Calculated properties

Formula	Space group	System	Functional	Theoretical band gap Eg [eV]
orthorhombic Pt2NiGe	#71	non-spin-polarized	r2SCAN meta-GGA	0.00
GdSb2O4I	P4/mmm	-	HSE06 hybrid DFT	1.38
tetragonal Ga2SiTe	#122	-	r2SCANh	1.52
orthorhombic BiSbSe3	#62	-	HSE06+D3	1.18
KBiCu2S3	P-1	-	r2SCAN+rVV10	0.77
monoclinic lanthanum(III) tungstate (La2W3O12)	#15	-	HSE06 hybrid DFT	5.35
rhombohedral BiScSe3	#160	-	vdW-DF3-opt2	1.04
tetragonal Y8TaV7O32	#82	-	B3LYP	4.71